DFT results

compound & system & method & remark & result \\
\hline
Q³ α-cristobalite SiO$_{2}$(101) surface (4.9 SiOH nm⁻²) & gain peak (mostly the antisymmetric Si-O stretch of O bonded to two Si) in the infrared difference spectrum (after less before, reacting groups only, field normal to the surface, 20 cm-1 line width) of the step O-SiMe3* + SiCl4 → O-SiCl3* + SiMe3Cl (earlier: SiMe3(NMe2) binds at O-H and loses NMe2 as HNMe2), cell area 1.6 nm² & r2SCAN+rVV10 & such values missed their lab check in r2SCAN+rVV10; the product may have lower forms & ω$_{harm}$ 1137 cm-1 \\
β-silicon nitride & complex formed by a N-site vacancy and substitutional Al on the Si site, charge -1, Cs symmetry, local vibrational mode: the highest of 2, mostly of atoms other than the defect's Al, in a phonon gap & PBEsol at r2SCAN's lattice & its lab check passed, but had no case like this & harmonic vibrational wavenumber 821 cm-1 \\